Simulation summary

Crystal, Space group, Case, Theory, Result, measured
Bi2Te3, Fddd, -, HSE06, calculated direct gap Eg^dir 0.52 eV, Bi2Te3 (R-3m): smallest direct gap 0.18 eV
AlNaTe2, R3, -, r2SCAN+rVV10, volume 38 Å3/atom, -
WK2O3, Immm, (001) face, r2SCAN+rVV10, vacuum work function 1.0 eV, -
Be13Ra, Fm-3c, -, r2SCAN, bulk modulus B 83 GPa, -
CuSiAsS, R3m, -, HSE06, ΔEf -0.4 eV per atom, -
Be4Mg3Te7, P21, -, r2SCAN+rVV10, ΔEf -0.7 eV per atom, -
defect chalcopyrite Ga2HgS4, I-4, -, DD-RSH-CAM with spin-orbit coupling, calculated difference between the lowest direct and fundamental band gaps (E_dir − Eg) in DD-RSH-CAM 0.00 eV, -
Ta3Sc4C7, P2/m, spin-unpolarized, r2SCAN, ρ 7.94 g/cm³; atomization energy per atom 7.44 eV per atom; N(EF) 0.158 per eV per atom, -
La3BN3, P4/mmm, (210) face, PBEsol, vacuum work function 2.4 eV, -
Pt7Rh9Ta4, Pm, (011) face, r2SCAN, γ_surf 2.3 J/m², -
orthorhombic ErP5O14, -, -, r2SCAN, shear elastic modulus 38 GPa; Young's modulus 97 GPa, -
NiGa16Sn7O40, P1, -, r2SCANh, total magnetic moment per atom 0.0 μB per atom, -
Bi4Pd3La3, I-43d, (100) face, r2SCAN+rVV10, γ_surf 1.0 J/m², -
GaMg15Si15BAs32, P1, -, r2SCANh, ρ 3.69 g/cm³; energy relative to competing phases 37 meV atom⁻¹, -
AgYBaS3, Cmcm, -, r2SCAN+rVV10, volume 24 Å3/atom, -
Ir7Ta, P-6m2, (0001) face, r2SCAN, γ_surf 2.5 J/m², -